Calculations on the Fd-3m LaRu2(110)/F-43m InAs(110) interface with r2SCAN+rVV10 yield a shortest interatomic distance across the interface of 2.42 Å and a potential step due to the interface dipole of -0.712 eV.
Calculations on the C2/m NbSb2(001)/Amm2 BaTiO3(100) interface with r2SCAN+rVV10 (remark: this method failed a lab check: work of separation) yield an ideal work of separation (W_sep) of 1.88 J m-2.
Calculations on AlGaSb2(001) covered by Cu with r2SCAN with HSE06 band edges (remark: this method failed a lab check: a barrier's change between two contacts on one III–V crystal; this method failed a lab check: a barrier's change between two nitrides or other such compounds on Si or Ge) yield an n-type SBH of 0.443 eV and a p-type SBH of 0.405 eV.
With r2SCAN with HSE06 band edges, we obtain for PtSi on Si(001), with segregated Al (remark: this method failed a lab check: a barrier's change on adding atoms) an n-type SBH of 0.807 eV and a p-type SBH of 0.312 eV.